Simulation summary

Calculations on a neutral Nb vacancy (V_{Nb}) (next to 4 As and 2 P) in ordered NbAs0.5P0.5 (Imm2, no. 44) (biaxial ε_∥ = +2% on (001) ≡ {001}_tet, 36 atoms/cell) with r²SCAN yield a D(E) averaged from about 0.4 eV below to about 0.4 eV above E_F of 0.396 states/eV per atom.
Calculations on Ni2Pt4Si3 (Amm2, no. 38) with DFT-LDA yield a D(E) averaged from about 0.4 eV below to about 0.4 eV above E_F of 0.285 states/eV per atom.